Computed values

MgZn3Se4 [P-43m, #215], Rh_Zn, an ordered alloy
functional: r2SCAN with HSE06 band edges
remark: less sure for a partly filled d or f shell; a charge may not be stable; the host's gap may be too narrow
(+2/+1) defect level above the top of the valence band: 0.18 eV
(+2/+1) defect level below the bottom of the conduction band: 2.46 eV

MgAl2O4 spinel, Ta_Mg
functional: r2SCAN with HSE06 band edges
remark: spin-orbit coupling matters here, and is left out; less sure for a partly filled d or f shell; the host's gap may be too narrow
(+2/+1) defect level above the top of the valence band: 4.55 eV
(+2/+1) defect level below the bottom of the conduction band: 2.63 eV
(+1/0) defect level above the top of the valence band: 6.16 eV
(+1/0) defect level below the bottom of the conduction band: 1.02 eV
(0/-1) defect level above the top of the valence band: 6.81 eV
(0/-1) defect level below the bottom of the conduction band: 0.37 eV

alpha-Al2O3 [R-3c], Cl on O's site next to Ga on Al's site, in its lowest form at each charge
functional: DD-r2SCAN
remark: not checked against measurements
(+1/-1) defect level above the top of the valence band: 8.10 eV
pressure coefficient of the energy separation from the VBM up to the (+1/-1) level: 33 meV/GPa
pressure coefficient of E_C − ε(+1/-1): 17 meV/GPa

InAl3As4 [P-43m, #215], Li_i, an ordered alloy
functional: r2SCAN with HSE06 band edges + a hydrogenic model with r2SCAN's band mass
remark: a lower state may be missing
(+1/0) defect level above the top of the valence band: 2.10 eV
(+1/0) defect level below the bottom of the conduction band: 0.05 eV

one additional Ag atom in an amorphous borosilicate network with four B atoms per 15 Si atoms, mean over cells' lowest sites
functional: r2SCAN+rVV10 on r2SCAN geometries
remark: not checked against measurements; the glass is a bond-switching model
(+1/0) defect level above the top of the valence band: 3.96 eV
(0/-1) defect level above the top of the valence band: 4.91 eV

zircon-type ZrSiO4, V_O–La_Zr complex, in its lowest form at each charge
functional: HSE06
remark: not checked against measurements
(+1/-1) defect level above the top of the valence band: 3.69 eV
pressure coefficient of the energy separation from the VBM up to the (+1/-1) level: -6 meV/GPa
pressure coefficient of E_C − ε(+1/-1): 33 meV/GPa

GaAlSb2 [P-4m2, #115], Mo_i, an ordered alloy
functional: DD-RSH-CAM
remark: a lower state may be missing; spin-orbit coupling matters here, and is left out; less sure for a partly filled d or f shell; this method missed its lab check
(+1/0) defect level above the top of the valence band: 0.54 eV
(+1/0) defect level below the bottom of the conduction band: 0.62 eV

1T-HfS2 [P-3m1, #164], Re_Hf
functional: r2SCAN+rVV10 with HSE06 band edges
remark: spin-orbit coupling matters here, and is left out; less sure for a partly filled d or f shell; a charge may not be stable
(+2/+1) defect level above the top of the valence band: 0.08 eV
(+2/+1) defect level below the bottom of the conduction band: 1.77 eV
(+1/0) defect level above the top of the valence band: 0.17 eV
(+1/0) defect level below the bottom of the conduction band: 1.68 eV
(0/-1) defect level above the top of the valence band: 1.50 eV
(0/-1) defect level below the bottom of the conduction band: 0.36 eV

diamond-cubic Ge [Fd-3m, #227], V_Ge–As_Ge complex, in its lowest form at each charge
functional: r²SCAN
remark: the spin is unsure
(0/-1) defect level above the top of the valence band: 0.05 eV
pressure coefficient of the energy separation from the VBM up to the (0/-1) level: 0 meV/GPa
pressure coefficient of E_C − ε(0/-1): 46 meV/GPa

h-BN [P6_3/mmc, #194], N_B, net spin 1 μB at charge +1 and 0 μB at charge 0
functional: r²SCAN
remark: this method missed its lab check
(+1/0) defect level above the top of the valence band: 1.46 eV
(+1/0) defect level below the bottom of the conduction band: 3.33 eV

BiSbTe3 [P2/m, #10], Pd_Bi, an ordered alloy
functional: r2SCAN+rVV10 with HSE06 band edges
remark: an unsure finite-size correction; spin-orbit coupling matters here, and is left out; less sure for a partly filled d or f shell; may be too deep; only probably shallow; this method missed its lab check
(0/-1) defect level above the top of the valence band: 0.08 eV
(0/-1) defect level below the bottom of the conduction band: 0.52 eV

sinoite (Si2N2O), vanadium atom occupying a Si lattice site, in its lowest form at each charge
functional: HSE06
remark: not checked against measurements
(0/-1) defect level above the top of the valence band: 3.27 eV
pressure coefficient of the energy separation from the VBM up to the (0/-1) level: 34 meV/GPa
pressure coefficient of E_C − ε(0/-1): 24 meV/GPa

rutile TiO2 [P4_2/mnm, #136], Ru_Ti, net spin 1 μB at charge -1 and 0 μB at charge -2
functional: HISS
remark: depends on the cell's size; this method missed its lab check
(-1/-2) defect level above the top of the valence band: 3.45 eV
(-1/-2) defect level below the bottom of the conduction band: 0.71 eV

4H-SiC [P6_3mc, #186], V_Si–Al_Si complex, on the hexagonal site of Si and the quasi-cubic site of Si, net spin 1 μB at charge 0 and 2 μB at charge -1, in a metastable form at charge 0
functional: HISS
remark: the same atoms are lower as another defect; may be a broken-symmetry spin state; the spin is unsure; the pair isn't bound at some charges; this method missed its lab check
(0/-1) defect level above the top of the valence band: 0.72 eV
(0/-1) defect level below the bottom of the conduction band: 2.97 eV

diamond cubic Si, Si_i–As_Si complex, net spin 1 μB at charge 0 and 0 μB at charge -1
functional: HSE06
remark: it has rearranged away from the named sites
(0/-1) defect level above the top of the valence band: 0.80 eV
(0/-1) defect level below the bottom of the conduction band: 0.34 eV

single interstitial Sn atom in a-Si4O5N2, mean over cells' lowest sites
functional: HSE06 on r2SCAN geometries
remark: not checked against measurements; a learned potential made the glass; charge or spin leaves the guest in some cells
(+2/+1) defect level above the top of the valence band: 2.34 eV
(+1/0) defect level above the top of the valence band: 2.62 eV

quartz (SiO2) [P3_221, #154], H_i–F_O complex, net spin 1 μB at charge +1 and 0 μB at charge 0
functional: r²SCAN
remark: one charge is never the lowest (negative U); this method missed its lab check
(+1/0) defect level above the top of the valence band: 0.43 eV
(+1/0) defect level below the bottom of the conduction band: 6.17 eV

beta-Si3N4, C_Si–B_Si complex, net spin 2 μB at charge +1 and 1 μB at charge 0, in a metastable form at charge +1
functional: HSE06
(+1/0) defect level above the top of the valence band: 0.33 eV
(+1/0) defect level below the bottom of the conduction band: 5.43 eV

GaAl7N8 [Cm, #8], Li_Ga, an ordered alloy
functional: r2SCAN with HSE06 band edges + a polaron self-interaction correction
remark: the host's gap may be too narrow
(-1/-2) defect level above the top of the valence band: 2.16 eV
(-1/-2) defect level below the bottom of the conduction band: 3.07 eV

single interstitial Rh atom in a-MgAl2O4, mean over cells' lowest sites
functional: DD-PBE0 on r2SCAN geometries
remark: not checked against measurements; a learned potential made the glass
(+3/+2) defect level above the top of the valence band: 2.54 eV
(+2/+1) defect level above the top of the valence band: 3.25 eV
(+1/0) defect level above the top of the valence band: 4.70 eV
(0/-1) defect level above the top of the valence band: 4.95 eV

wurtzite AlN, Ti_Al–O_N complex, in its lowest form at each charge
functional: r²SCAN
remark: not checked against measurements
(0/-1) defect level above the top of the valence band: 4.61 eV
pressure coefficient of the energy separation from the VBM up to the (0/-1) level: 11 meV/GPa
pressure coefficient of E_C − ε(0/-1): 31 meV/GPa

beta-Ga2O3 [C2/m], Be on Ga's site next to Li on Ga's site, in its lowest form at each charge
functional: r²SCAN
remark: its two charges lie on unlike sites or axes; not checked against measurements
(0/-1) defect level above the top of the valence band: 0.59 eV
pressure coefficient of the energy separation from the VBM up to the (0/-1) level: 8 meV/GPa
pressure coefficient of E_C − ε(0/-1): 37 meV/GPa

single interstitial Rh atom in a-CaMgSi2O6, mean over cells' lowest sites
functional: r²SCAN
remark: not checked against measurements; a learned potential made the glass
(+3/+2) defect level above the top of the valence band: 1.27 eV
(+2/+1) defect level above the top of the valence band: 1.98 eV
(+1/0) defect level above the top of the valence band: 2.66 eV
(0/-1) defect level above the top of the valence band: 2.90 eV

single interstitial Rh atom in a-Na2Si2O5, mean over cells' lowest sites
functional: PBEsol on r2SCAN geometries
remark: not checked against measurements; a learned potential made the glass; an electronic state is unsure
(+2/+1) defect level above the top of the valence band: 1.38 eV

cubic Y2O3 [Ia-3], Sb on Y's site, on the Y site with 6 O neighbours at a mean 2.28 Å, net spin 1 μB at charge -1 and 0 μB at charge -2
functional: HISS
remark: one charge is never the lowest (negative U); this method missed its lab check
(-1/-2) defect level above the top of the valence band: 4.82 eV
(-1/-2) defect level below the bottom of the conduction band: 1.60 eV

zinc blende GaAs [F-43m, #216], W_Ga, in its lowest form at each charge
functional: DD-r2SCAN
remark: the spin is unsure
(0/-1) defect level above the top of the valence band: 1.32 eV
pressure coefficient of the energy separation from the VBM up to the (0/-1) level: -2 meV/GPa
pressure coefficient of E_C − ε(0/-1): 116 meV/GPa

rhombohedral YOF [R-3m], P on O's site
functional: DD-RSH-CAM
remark: an unsure finite-size correction; the host's gap may be too wide; this method missed its lab check
(+7/+5) defect level above the top of the valence band: 4.03 eV
(+7/+5) defect level below the bottom of the conduction band: 4.49 eV

cubic Sc2O3 [Ia-3], interstitial Ni
functional: r2SCAN with HSE06 band edges
remark: a lower state may be missing; less sure for a partly filled d or f shell; a charge may not be stable; the host's gap may be too narrow
(+3/+2) defect level above the top of the valence band: 0.65 eV
(+3/+2) defect level below the bottom of the conduction band: 5.05 eV

added Ir atom in borophosphosilicate glass, 3 B + 2 P per 14 Si, mean over cells' lowest sites
functional: PBEsol on r2SCAN geometries
remark: not checked against measurements; the glass is a bond-switching model
(+2/+1) defect level above the top of the valence band: 1.01 eV
(+1/0) defect level above the top of the valence band: 1.30 eV
(0/-1) defect level above the top of the valence band: 3.16 eV

substitutional As on the Ga site in freestanding GaS monolayer
functional: r2SCAN+rVV10
remark: such values missed their lab check
(+2/+1) defect level above the top of the valence band: -0.06 eV
(+2/+1) defect level below the bottom of the conduction band: 2.87 eV
CTL (+2/+1) w.r.t. vacuum: -6.56 eV
(+1/0) defect level above the top of the valence band: 0.57 eV
(+1/0) defect level below the bottom of the conduction band: 2.23 eV
CTL (+1/0) w.r.t. vacuum: -5.92 eV

2H-MoSe2, Ba_Mo
functional: r2SCAN+rVV10 with HSE06 band edges
remark: not converged with the cell's size
(+1/0) defect level above the top of the valence band: 0.15 eV
(+1/0) defect level below the bottom of the conduction band: 1.24 eV
(0/-1) defect level above the top of the valence band: 0.40 eV
(0/-1) defect level below the bottom of the conduction band: 0.99 eV

ZnInGaO4 [R3m, #160], Mn_i
functional: HSE06
remark: a lower state may be missing; less sure for a partly filled d or f shell; a charge may not be stable; the host's gap may be too narrow; the guest may have taken a host atom's site; this method missed its lab check
(+4/+3) defect level above the top of the valence band: 0.00 eV
(+4/+3) defect level below the bottom of the conduction band: 3.05 eV